Relaxed structures from a DFT study of interstitial H in amorphous In-Mg oxide (In:Mg = 5:1)

They can include metastable forms and reference structures, such as a clean host or a free molecule. Learned potentials proposed many of the starting structures, and made any amorphous part.

A periodic cell (HIn50Mg10O85, charge -1), relaxed in r2SCAN:
146
Lattice="12.3218 0 0 0 12.3218 0 0 0 12.3218" pbc="T T T"
O 3.525 5.137 0.119
O 1.617 7.874 0.114
In 12.122 9.91 0.093
Mg 6.861 3.649 0.203
O 3.812 10.017 0.324
O 5.516 7.867 0.86
O 10.067 4.172 1.028
O 9.124 7.491 1.024
O 5.358 0.335 1.151
In 12.283 4.044 1.231
O 0.283 11.629 1.232
O 7.279 10.215 1.293
In 7.203 6.61 1.431
O 7.345 2.247 1.515
O 12.091 6.19 1.506
In 7.529 12.301 1.473
In 9.264 9.547 1.703
In 11.091 0.629 1.917
In 3.828 11.358 1.917
O 3.817 2.826 2.032
O 5.864 4.936 1.999
O 11.481 9.052 2.026
Mg 10.185 6.072 2.169
O 3.318 7.065 2.226
In 1.23 7.723 2.156
O 9.446 11.672 2.16
In 3.767 5.009 2.279
O 2.379 0.305 2.535
O 0.028 2.247 2.509
In 8.865 3.218 2.516
O 1.753 4.425 2.686
In 5.519 1.885 2.802
In 4.853 8.39 2.891
O 1.932 9.551 2.942
O 8.414 5.139 3.03
Mg 1.046 11.311 3.144
In 2.131 2.251 3.251
O 6.812 0.352 3.449
O 9.775 1.6 3.377
O 6.682 7.392 3.365
O 4.962 10.41 3.371
O 11.167 4.558 3.815
O 9.22 9.66 3.898
In 6.43 5.165 4.014
O 9.864 7.062 3.985
In 11.205 8.597 4.086
O 11.693 12.097 4.139
O 0.778 7.255 4.174
O 6.322 3.055 4.349
In 0.774 5.133 4.405
In 9.576 11.741 4.384
In 11.29 2.501 4.511
O 4.318 4.977 4.62
O 3.839 1.674 4.651
In 8.07 8.068 4.843
O 4.076 8.197 4.793
In 6.334 11.253 4.805
O 1.063 2.983 4.957
In 1.938 9.007 5.05
In 9.569 5.302 5.087
O 1.898 11.114 5.083
O 9.189 3.301 5.407
O 7.484 5.983 5.646
O 8.024 0.128 5.744
O 12.185 9.331 5.689
Mg 4.508 3.202 5.758
In 3.443 6.515 5.798
O 6.718 9.423 5.787
In 3.147 0.185 5.945
In 7.528 2.198 5.858
In 0.034 11.442 6.182
O 1.682 5.518 6.273
Mg 4.7 9.34 6.351
O 10.229 11.029 6.402
O 4.889 11.448 6.37
O 11.305 2.148 6.571
O 9.178 8.166 6.674
O 10.783 5.289 6.842
O 2.878 8.463 6.926
O 1.412 0.541 7.018
In 0.991 2.567 7.02
O 6.096 3.285 7.024
O 3.144 2.836 7.365
Mg 10.779 9.225 7.417
In 6.524 5.361 7.476
O 4.41 5.979 7.583
In 10.05 3.363 7.698
Mg 0.237 5.923 7.654
In 9.151 12.244 7.676
H 11.383 0.387 7.768
O 8.431 1.86 7.924
In 7.542 9.105 7.874
In 9.532 6.578 8.128
O 8.471 4.637 8.181
O 11.534 7.496 8.217
O 5.342 9.265 8.234
O 0.065 10.229 8.233
O 0.667 4.082 8.429
In 2.725 4.751 8.365
O 7.307 7.11 8.398
O 7.496 11.164 8.529
In 5.387 11.466 8.565
In 3.801 7.823 8.818
O 3.346 11.913 8.843
O 1.888 6.612 8.982
In 6.964 2.911 9.117
O 9.389 9.254 9.154
In 12.259 12.063 9.207
O 5.542 1.295 9.324
In 3.186 1.628 9.276
In 0.746 8.509 9.284
O 6.09 4.765 9.522
O 9.994 12.153 9.692
O 0.98 1.472 9.846
O 10.588 3.031 9.782
O 2.635 9.066 10.014
O 3.172 3.611 10.081
Mg 0.241 3.344 10.256
O 9.313 6.333 10.263
In 6.926 6.652 10.389
O 4.729 6.906 10.55
In 8.542 10.773 10.474
O 5.352 11.101 10.714
Mg 4.647 4.783 10.805
In 3.088 10.927 10.774
In 9.529 1.465 10.905
O 8.133 3.025 11.001
O 7.449 8.741 10.967
O 0.865 11.17 10.969
In 9.663 8.171 11.112
O 11.792 8.259 11.066
In 9.769 4.519 11.207
In 5.587 0.818 11.419
O 11.91 4.854 11.397
O 3.191 0.799 11.494
O 7.794 0.162 11.596
O 5.285 2.925 11.709
Mg 0.199 6.613 11.905
In 0.917 0.761 12.011
O 7.366 5.476 12.04
O 9.953 10.083 12.031
In 5.941 9.656 12.149
O 11.085 1.281 12.241
O 1.205 2.822 12.306
In 3.258 2.946 12.271
In 3.59 7.333 12.31

A periodic cell (HIn50Mg10O85, charge -1), relaxed in HSE06:
146
Lattice="12.3218 0 0 0 12.3218 0 0 0 12.3218" pbc="T T T"
O 1.227 2.817 0.003
In 3.633 7.216 0.011
Mg 6.911 3.612 0.134
O 1.683 7.743 0.095
In 12.029 9.985 0.101
O 3.599 5.073 0.154
O 3.812 10.099 0.33
O 5.495 7.886 0.872
O 10.082 4.192 0.993
O 9.075 7.494 1.027
O 5.387 0.38 1.127
In 12.301 4.049 1.227
O 0.285 11.662 1.238
O 7.262 10.244 1.277
In 7.17 6.599 1.443
O 7.381 2.266 1.507
O 12.079 6.185 1.5
In 7.536 12.316 1.468
In 9.22 9.553 1.708
In 11.097 0.643 1.94
In 3.886 11.427 1.907
O 3.824 2.804 2.048
O 11.408 9.068 1.984
O 5.857 4.949 2.072
In 1.259 7.682 2.127
Mg 10.17 6.097 2.159
O 3.337 7.035 2.248
O 9.438 11.694 2.174
In 3.779 4.982 2.324
O 0.037 2.259 2.51
In 8.905 3.243 2.479
O 2.407 0.282 2.608
O 1.765 4.425 2.693
In 5.569 1.935 2.776
In 4.852 8.382 2.907
O 8.431 5.134 3.034
O 1.83 9.498 2.962
Mg 1.052 11.292 3.145
In 2.135 2.244 3.263
O 6.763 0.341 3.427
O 9.793 1.642 3.374
O 6.69 7.406 3.37
O 4.944 10.402 3.36
O 11.175 4.559 3.835
O 9.217 9.661 3.894
In 6.45 5.162 4.048
O 9.865 7.072 3.996
In 11.222 8.595 4.034
O 0.749 7.237 4.138
O 11.687 12.082 4.139
O 6.346 3.052 4.349
In 0.78 5.133 4.401
In 9.589 11.722 4.39
In 11.297 2.52 4.521
O 3.821 1.695 4.683
O 4.34 4.972 4.658
In 8.079 8.076 4.847
O 4.054 8.181 4.789
In 6.316 11.255 4.798
O 1.068 2.99 4.951
In 9.585 5.313 5.09
In 1.905 8.964 5.05
O 1.887 11.065 5.094
O 9.201 3.323 5.447
O 8.027 0.136 5.71
O 7.494 5.987 5.658
O 12.151 9.315 5.671
In 7.549 2.206 5.846
Mg 4.507 3.201 5.786
In 3.459 6.504 5.82
O 6.715 9.43 5.774
In 3.136 0.161 5.885
In 0.039 11.423 6.181
O 1.676 5.543 6.252
Mg 4.686 9.332 6.337
O 10.233 11.05 6.413
O 4.871 11.442 6.359
O 11.332 2.183 6.571
O 9.154 8.172 6.696
O 10.775 5.316 6.856
O 2.879 8.445 6.911
O 1.425 0.544 6.969
In 1.018 2.571 7.007
O 6.122 3.288 7.014
O 3.148 2.861 7.398
Mg 10.775 9.219 7.407
In 6.535 5.357 7.487
O 4.412 5.976 7.6
In 10.054 3.372 7.681
Mg 0.246 5.937 7.651
In 9.123 12.237 7.666
H 11.407 0.411 7.766
O 8.441 1.857 7.908
In 7.524 9.093 7.872
In 9.528 6.581 8.148
O 8.488 4.642 8.19
O 5.328 9.257 8.219
O 0.052 10.226 8.233
O 11.523 7.497 8.251
O 0.695 4.088 8.415
In 2.735 4.763 8.401
O 7.309 7.103 8.415
O 7.478 11.149 8.509
In 5.366 11.449 8.557
In 3.77 7.835 8.821
O 3.352 11.931 8.879
O 1.881 6.626 8.972
In 6.976 2.899 9.093
O 9.359 9.245 9.179
In 12.253 12.065 9.192
O 5.562 1.288 9.311
In 3.193 1.637 9.281
In 0.719 8.52 9.314
O 6.107 4.741 9.512
O 9.969 12.152 9.672
O 0.986 1.469 9.842
O 10.614 3.022 9.764
O 2.606 9.111 9.974
O 3.19 3.606 10.098
Mg 0.266 3.345 10.228
O 9.314 6.326 10.299
In 6.9 6.662 10.391
O 4.71 6.886 10.533
In 8.516 10.777 10.46
O 5.36 11.092 10.702
Mg 4.701 4.738 10.823
In 3.071 10.94 10.788
In 9.546 1.457 10.892
O 8.18 3.035 10.971
O 7.421 8.738 10.979
O 0.823 11.191 10.974
In 9.641 8.178 11.121
O 11.786 8.294 11.116
In 9.836 4.503 11.165
In 5.602 0.797 11.389
O 11.948 4.849 11.381
O 3.179 0.799 11.507
O 7.801 0.17 11.586
O 5.307 2.885 11.707
Mg 0.185 6.617 11.904
In 0.897 0.78 11.992
O 7.217 5.487 12.044
O 9.897 10.092 12.028
In 5.918 9.661 12.155
O 11.069 1.269 12.252
In 3.282 2.919 12.283

A periodic cell (HIn50Mg10O85, charge -1), relaxed in r2SCAN:
146
Lattice="12.3218 0 0 0 12.3218 0 0 0 12.3218" pbc="T T T"
In 3.554 7.301 0.033
O 1.598 7.946 0.145
In 12.182 9.863 0.116
Mg 6.779 3.685 0.209
O 3.489 5.128 0.192
O 3.79 10.111 0.266
O 10.235 1.659 0.506
H 2.357 1.149 0.931
O 10.181 4.414 0.875
O 9.029 7.455 0.94
O 5.448 7.925 0.861
O 5.369 0.329 1.058
O 7.287 10.226 1.185
O 0.238 11.619 1.244
In 7.098 6.6 1.347
O 7.351 2.217 1.411
O 12.154 6.144 1.446
In 7.589 12.294 1.389
In 0.012 4.013 1.516
In 9.241 9.51 1.658
In 3.876 11.395 1.897
In 11.093 0.539 2.029
O 5.841 4.83 1.984
Mg 10.156 6.107 2.029
O 11.398 8.948 1.976
O 3.775 2.768 2.12
In 9.147 3.036 2.057
In 1.207 7.626 2.201
O 9.421 11.591 2.205
O 3.288 7.013 2.255
In 3.743 4.945 2.363
In 5.611 1.921 2.64
O 0.103 2.117 2.582
O 2.489 0.132 2.878
O 1.76 4.35 2.896
In 4.846 8.324 2.909
O 8.464 4.844 2.972
O 1.742 9.454 3.067
Mg 1.038 11.257 3.227
O 6.785 0.313 3.348
O 6.675 7.281 3.313
O 4.985 10.337 3.28
O 9.732 1.564 3.435
In 2.143 2.122 3.439
O 11.207 4.397 3.751
In 6.503 5.012 3.948
O 9.83 6.964 3.885
O 9.21 9.581 3.894
In 11.172 8.514 4.06
O 0.698 7.15 4.221
O 11.649 12.012 4.16
O 6.17 2.938 4.38
In 9.503 11.674 4.386
In 0.703 5.043 4.582
O 4.338 4.954 4.618
In 11.193 2.362 4.657
In 6.285 11.227 4.717
In 8.051 7.979 4.796
O 4.04 8.164 4.787
In 9.562 5.17 4.938
O 3.571 1.614 4.982
O 0.887 2.885 5.13
In 1.843 8.943 5.128
O 1.846 11.067 5.281
O 9.242 3.224 5.553
O 7.511 5.889 5.579
O 7.962 0.108 5.708
O 12.072 9.261 5.714
O 6.717 9.371 5.705
In 7.487 2.186 5.829
Mg 4.469 3.164 5.762
In 3.426 6.473 5.773
In 12.279 11.367 6.18
In 3.066 0.073 6.3
Mg 4.697 9.301 6.303
O 4.913 11.35 6.283
O 1.672 5.515 6.37
O 10.2 11.08 6.462
O 9.164 8.14 6.615
O 11.176 1.804 6.772
O 10.785 5.235 6.77
O 2.844 8.446 6.918
O 6.065 3.3 7.003
In 0.905 2.443 7.167
O 1.087 0.387 7.381
O 3.081 2.887 7.404
In 6.455 5.368 7.403
Mg 10.703 9.207 7.409
In 9.095 0.009 7.632
O 4.361 6.011 7.576
In 10.027 3.334 7.682
Mg 0.166 5.879 7.753
In 7.532 9.11 7.785
O 8.363 1.89 7.909
In 9.481 6.548 8.057
O 8.451 4.638 8.178
O 11.466 7.486 8.203
O 5.337 9.254 8.188
O 7.252 7.119 8.269
O 12.235 10.268 8.259
In 2.672 4.797 8.4
O 3.477 12.161 8.439
O 0.626 4.021 8.456
O 7.527 11.159 8.478
In 5.447 11.441 8.457
In 3.751 7.847 8.798
O 1.824 6.648 9.029
In 7.045 3.047 9.123
O 9.373 9.258 9.102
In 3.633 1.836 9.17
O 5.732 1.352 9.282
In 0.681 8.516 9.261
In 12.3 12.037 9.276
O 6.009 4.82 9.449
O 10.085 12.248 9.593
O 10.503 3.008 9.778
O 2.575 9.226 9.82
O 3.207 3.7 10.104
O 0.512 1.446 10.179
O 9.089 6.398 10.221
Mg 0.145 3.437 10.32
In 6.843 6.751 10.279
In 8.588 10.785 10.403
O 4.637 6.976 10.546
O 5.304 11.112 10.588
In 3.107 10.994 10.699
In 9.477 1.513 10.925
Mg 4.718 4.83 10.909
O 11.768 5.196 10.883
O 7.401 8.801 10.888
O 8.1 3.15 11.03
In 9.662 8.182 11.047
O 11.787 8.29 11.045
O 0.944 11.166 11.031
O 3.34 0.842 11.055
In 9.79 4.606 11.069
In 5.609 0.835 11.355
O 7.793 0.149 11.482
O 5.197 2.913 11.758
Mg 0.225 6.62 11.842
O 6.891 5.536 11.943
O 9.96 10.093 11.983
In 1.083 0.797 12.088
In 5.896 9.684 12.085
O 1.017 3.123 12.217
In 3.133 2.966 12.285

A periodic cell (HIn50Mg10O85, charge -1), relaxed in HSE06:
146
Lattice="12.3218 0 0 0 12.3218 0 0 0 12.3218" pbc="T T T"
In 3.591 7.21 0.036
O 1.657 7.848 0.13
In 12.083 9.922 0.126
Mg 6.794 3.661 0.173
O 3.54 5.077 0.2
O 3.811 10.148 0.304
O 10.202 1.651 0.515
H 2.415 1.101 0.868
O 10.194 4.413 0.885
O 5.449 7.916 0.858
O 5.376 0.349 1.036
O 9.01 7.462 0.96
O 7.279 10.246 1.174
O 0.191 11.657 1.249
O 7.362 2.233 1.421
In 7.097 6.588 1.353
In 7.582 12.308 1.387
In 0.033 4.027 1.49
O 12.152 6.152 1.472
In 9.208 9.52 1.674
In 3.917 11.433 1.922
O 5.85 4.838 2.013
Mg 10.151 6.108 2.046
O 11.355 8.978 1.955
In 11.065 0.569 2.054
O 3.78 2.751 2.119
In 9.146 3.056 2.063
In 1.251 7.614 2.184
O 9.396 11.609 2.234
O 3.314 6.987 2.257
In 3.76 4.92 2.373
In 5.628 1.948 2.631
O 0.111 2.137 2.551
O 2.484 0.122 2.88
O 1.772 4.354 2.879
In 4.861 8.304 2.908
O 8.479 4.858 2.981
O 1.67 9.443 3.082
Mg 1.024 11.261 3.229
O 6.727 0.302 3.329
O 6.695 7.292 3.31
O 4.989 10.313 3.269
O 9.753 1.607 3.44
In 2.142 2.116 3.425
O 11.22 4.42 3.793
O 9.846 6.978 3.908
O 9.222 9.58 3.899
In 6.518 5.016 3.962
In 11.201 8.519 4.026
O 0.707 7.152 4.198
O 11.643 12.009 4.173
O 6.188 2.943 4.375
In 9.524 11.655 4.406
O 4.349 4.956 4.624
In 0.731 5.051 4.557
In 11.197 2.41 4.662
In 6.287 11.213 4.703
In 8.07 7.982 4.8
O 4.029 8.142 4.766
O 3.562 1.626 4.98
In 9.572 5.19 4.956
O 0.91 2.886 5.101
In 1.829 8.937 5.13
O 1.835 11.062 5.296
O 9.229 3.253 5.553
O 7.508 5.899 5.585
O 7.967 0.115 5.677
O 12.058 9.263 5.704
O 6.734 9.364 5.694
In 7.498 2.198 5.823
Mg 4.473 3.171 5.757
In 3.434 6.465 5.781
O 4.908 11.308 6.242
In 12.281 11.361 6.196
In 3.084 0.066 6.254
Mg 4.702 9.276 6.271
O 1.666 5.526 6.352
O 10.204 11.107 6.485
O 9.15 8.14 6.644
O 11.212 1.896 6.744
O 10.764 5.258 6.8
O 2.856 8.428 6.89
O 6.077 3.305 6.992
In 0.936 2.457 7.135
O 1.046 0.396 7.411
O 3.09 2.926 7.395
In 6.458 5.362 7.414
Mg 10.699 9.203 7.423
O 4.362 6.009 7.58
In 9.039 12.307 7.635
In 10.027 3.347 7.677
Mg 0.168 5.887 7.748
In 7.519 9.088 7.786
O 8.376 1.887 7.884
In 9.478 6.547 8.077
O 8.449 4.637 8.18
O 11.461 7.487 8.239
O 5.327 9.23 8.161
O 7.254 7.106 8.293
O 12.221 10.262 8.285
O 3.526 12.248 8.326
In 2.67 4.807 8.409
In 5.407 11.391 8.44
O 0.647 4.013 8.459
O 7.488 11.133 8.467
In 3.731 7.855 8.792
O 1.824 6.666 9.01
In 3.706 1.861 9.128
In 7.079 3.045 9.118
O 9.349 9.264 9.125
O 5.774 1.361 9.287
In 0.666 8.52 9.299
In 12.284 12.03 9.288
O 6.031 4.802 9.451
O 10.045 12.249 9.584
O 10.49 3.034 9.77
O 2.566 9.272 9.773
O 3.232 3.692 10.087
O 9.101 6.396 10.243
O 0.359 1.412 10.281
Mg 0.14 3.427 10.321
In 6.836 6.738 10.291
In 8.562 10.793 10.4
O 4.632 6.963 10.527
O 5.275 11.083 10.57
In 3.085 10.97 10.781
In 9.502 1.514 10.923
Mg 4.738 4.796 10.896
O 11.788 5.177 10.929
O 7.383 8.787 10.901
O 3.341 0.821 10.978
O 8.125 3.147 11.023
In 9.808 4.607 11.08
In 9.643 8.19 11.052
O 11.778 8.309 11.089
O 0.925 11.152 11.06
In 5.601 0.805 11.329
O 7.787 0.146 11.48
O 5.206 2.881 11.75
Mg 0.207 6.629 11.87
O 6.877 5.528 11.953
O 9.917 10.096 11.987
In 1.053 0.796 12.122
In 5.888 9.678 12.093
O 1.053 3.117 12.222
In 3.154 2.94 12.267

A periodic cell (HIn50Mg10O85, charge -1), relaxed in r2SCAN:
146
Lattice="12.3218 0 0 0 12.3218 0 0 0 12.3218" pbc="T T T"
In 3.668 7.307 0.027
O 1.691 7.731 0.03
O 3.566 5.136 0.134
In 1.421 0.643 0.216
Mg 6.877 3.647 0.249
O 4.003 9.802 0.464
O 5.636 7.732 0.883
O 10.067 4.151 1.1
O 9.208 7.529 1.063
In 12.292 4.091 1.213
O 12.216 11.795 1.152
O 5.226 0.219 1.259
In 10.72 0.93 1.439
O 12.067 6.26 1.534
In 7.313 6.556 1.494
O 7.292 10.091 1.538
O 7.291 2.249 1.598
In 7.431 12.21 1.6
In 9.385 9.564 1.787
O 3.725 2.825 1.998
O 5.851 4.922 2.017
In 1.198 7.88 2.043
In 3.69 11.149 2.085
O 2.203 0.287 2.215
Mg 10.2 6.051 2.211
O 3.326 7.097 2.229
O 11.602 9.253 2.24
O 9.41 11.671 2.184
In 3.748 5.024 2.305
O 12.318 2.218 2.359
In 8.797 3.216 2.682
O 1.713 4.408 2.684
In 5.432 1.876 2.771
O 2.04 9.713 2.772
In 4.937 8.345 2.881
O 8.387 5.203 2.989
Mg 0.712 11.263 2.951
In 2.038 2.237 3.22
O 9.827 1.544 3.299
O 6.718 7.364 3.429
O 6.733 0.396 3.531
O 4.97 10.362 3.483
O 11.181 4.502 3.862
In 6.407 5.167 4.035
O 9.279 9.674 4.011
O 9.884 7.023 4.052
O 0.872 7.314 4.097
In 11.228 8.543 4.183
In 9.628 11.792 4.345
O 11.708 12.182 4.276
O 6.173 3.054 4.372
In 0.753 5.143 4.389
O 3.731 1.642 4.55
In 11.317 2.352 4.51
O 4.263 4.993 4.594
O 4.07 8.192 4.756
In 8.099 8.066 4.882
O 1.897 11.138 4.933
In 6.353 11.247 4.859
O 1.006 2.862 5.014
O 9.052 3.261 5.024
In 1.995 9.043 4.955
In 9.574 5.248 5.125
O 8.046 0.129 5.706
Mg 4.465 3.194 5.704
O 7.501 5.941 5.676
In 7.474 2.228 5.827
In 3.408 6.534 5.775
O 12.252 9.296 5.751
O 6.705 9.404 5.812
In 3.099 0.182 5.872
In 0.042 11.366 6.143
O 1.648 5.527 6.235
Mg 4.691 9.324 6.329
O 4.83 11.467 6.398
O 10.306 11.129 6.594
O 11.203 2.03 6.676
O 9.187 8.198 6.724
O 10.768 5.246 6.86
O 2.878 8.47 6.883
O 1.37 0.373 7.05
O 6.04 3.29 7.036
In 0.924 2.44 7.182
O 3.126 2.798 7.29
In 6.525 5.336 7.497
Mg 0.207 5.949 7.62
O 4.398 5.958 7.551
Mg 10.749 9.322 7.568
In 9.003 12.307 7.647
O 8.387 1.971 7.789
In 10.128 3.339 7.902
In 7.515 9.089 7.886
In 9.53 6.573 8.133
O 8.52 4.634 8.197
O 11.511 7.527 8.231
O 5.303 9.245 8.228
In 2.666 4.736 8.279
O 0.192 10.282 8.31
O 0.581 4.138 8.407
O 7.315 7.096 8.422
O 7.375 11.14 8.444
In 5.305 11.429 8.57
In 3.825 7.754 8.781
O 1.875 6.61 8.894
O 3.261 11.887 9.012
In 6.999 2.882 9.153
O 9.36 9.371 9.19
In 1.026 11.953 9.218
O 5.546 1.248 9.341
In 3.397 1.75 9.277
In 0.781 8.455 9.271
O 1.237 1.701 9.368
O 6.153 4.761 9.537
O 9.45 0.128 9.666
O 2.674 9.016 9.941
O 10.625 2.994 9.957
O 3.227 3.742 10.029
H 10.825 12.081 10.065
Mg 0.3 3.317 10.276
O 9.378 6.371 10.279
In 6.971 6.626 10.427
O 4.778 6.898 10.55
In 8.344 10.85 10.451
O 11.686 12.023 10.573
Mg 4.687 4.827 10.781
O 5.454 11.035 10.758
In 3.394 10.65 10.915
O 8.111 3.003 11.014
O 7.451 8.721 10.965
In 9.643 8.241 11.114
O 11.796 8.42 11.073
In 9.539 1.473 11.268
In 9.739 4.544 11.291
O 11.939 4.872 11.449
O 1.506 11.197 11.378
In 5.558 0.83 11.533
O 3.336 1.006 11.473
O 5.315 2.966 11.7
O 7.612 0.092 11.775
Mg 0.134 6.685 11.921
In 11.903 10.378 11.946
O 9.778 10.151 12.031
O 7.52 5.448 12.069
O 1.139 2.702 12.19
In 3.245 3.055 12.214
In 6.087 9.587 12.295

A periodic cell (HIn50Mg10O85, charge -1), relaxed in HSE06:
146
Lattice="12.3218 0 0 0 12.3218 0 0 0 12.3218" pbc="T T T"
In 3.681 7.262 0.049
O 1.713 7.697 0.045
In 1.439 0.643 0.206
Mg 6.909 3.634 0.225
O 3.596 5.112 0.155
O 3.993 9.84 0.456
O 5.622 7.753 0.906
O 10.082 4.159 1.091
O 9.2 7.555 1.079
O 12.192 11.803 1.067
In 12.307 4.1 1.202
O 5.222 0.23 1.265
In 10.725 0.943 1.448
O 12.062 6.271 1.533
In 7.301 6.564 1.51
O 7.311 10.108 1.503
O 7.307 2.268 1.613
In 7.42 12.21 1.596
In 9.393 9.592 1.786
O 3.721 2.808 2.018
In 1.212 7.876 2.045
O 5.837 4.943 2.061
In 3.674 11.139 2.102
O 2.174 0.255 2.199
Mg 10.194 6.067 2.212
O 3.33 7.076 2.24
O 9.399 11.698 2.188
O 12.319 2.237 2.346
In 3.75 5.007 2.33
O 11.612 9.311 2.298
In 8.816 3.228 2.675
O 1.716 4.405 2.682
In 5.447 1.879 2.764
O 2.034 9.699 2.781
Mg 0.595 11.133 2.839
In 4.929 8.323 2.908
O 8.388 5.209 2.971
In 2.028 2.206 3.217
O 9.866 1.566 3.315
O 6.72 7.368 3.442
O 6.715 0.376 3.522
O 4.973 10.342 3.467
O 11.19 4.535 3.893
O 9.264 9.681 4.007
In 6.417 5.149 4.051
O 9.874 7.034 4.069
O 0.86 7.318 4.082
In 11.214 8.549 4.194
O 11.709 12.06 4.234
In 9.636 11.792 4.342
O 6.158 3.034 4.382
In 0.774 5.157 4.375
In 11.314 2.426 4.513
O 3.697 1.622 4.573
O 4.276 4.989 4.618
O 4.053 8.172 4.767
In 8.093 8.078 4.885
In 6.34 11.243 4.856
O 1.007 2.861 4.994
O 9.023 3.296 4.99
In 1.981 8.995 4.977
O 1.941 11.055 5.026
In 9.573 5.268 5.141
O 8.054 0.14 5.69
Mg 4.464 3.182 5.709
O 7.493 5.934 5.683
In 7.486 2.239 5.825
In 3.432 6.513 5.807
O 12.229 9.257 5.775
O 6.701 9.411 5.81
In 3.096 0.155 5.886
In 0.053 11.33 6.112
O 1.644 5.542 6.216
Mg 4.681 9.319 6.331
O 4.841 11.47 6.403
O 10.323 11.156 6.625
O 11.214 2.108 6.652
O 9.163 8.199 6.741
O 10.752 5.263 6.875
O 2.894 8.43 6.893
O 1.339 0.388 7.015
O 6.061 3.293 7.035
In 0.94 2.458 7.163
O 3.129 2.824 7.304
In 6.537 5.33 7.513
O 4.406 5.948 7.58
Mg 0.211 5.95 7.612
Mg 10.749 9.325 7.576
In 8.976 12.3 7.644
O 8.398 1.975 7.779
In 10.131 3.353 7.914
In 7.503 9.078 7.891
O 8.53 4.642 8.203
In 9.532 6.581 8.155
O 11.506 7.522 8.244
O 5.301 9.238 8.226
In 2.67 4.738 8.308
O 0.214 10.27 8.314
O 0.599 4.142 8.4
O 7.32 7.09 8.447
O 7.368 11.124 8.443
In 5.303 11.42 8.573
In 3.825 7.749 8.791
O 1.875 6.61 8.893
O 3.272 11.905 8.991
In 7.007 2.874 9.149
O 9.346 9.366 9.21
In 1.042 11.969 9.165
O 5.553 1.252 9.348
O 1.26 1.709 9.342
In 3.408 1.759 9.279
In 0.783 8.449 9.26
O 6.171 4.746 9.545
O 9.403 0.139 9.668
O 2.669 9.017 9.927
O 10.642 3.005 9.954
O 3.248 3.74 10.042
H 10.801 12.117 9.986
Mg 0.32 3.311 10.268
O 9.394 6.368 10.309
In 6.96 6.63 10.441
In 8.332 10.848 10.455
O 11.67 12.056 10.47
O 4.773 6.887 10.561
Mg 4.713 4.808 10.796
O 5.43 11.03 10.751
In 3.376 10.641 10.906
O 8.141 3.018 11.002
O 7.439 8.723 10.985
In 9.635 8.243 11.127
O 11.801 8.439 11.072
In 9.536 1.471 11.269
In 9.781 4.538 11.285
O 1.491 11.237 11.315
In 5.547 0.814 11.535
O 3.343 1.013 11.47
O 11.968 4.872 11.457
O 5.331 2.946 11.719
O 7.592 0.087 11.776
In 11.873 10.438 11.821
Mg 0.135 6.698 11.925
O 9.78 10.155 12.021
O 7.47 5.469 12.086
O 1.162 2.696 12.191
In 3.264 3.046 12.228
In 6.068 9.594 12.306
